Calculated properties

Task: estimate the HSE06+D3 result for AlSe$_{3}$Y (R3m) (on the lattice of BiAlSe3).
Answer: average distance from each atom to its closest neighbor 2.636 Å and mean distance d$_{avg}$ of the 6 nearest atoms from the Y site 2.832 Å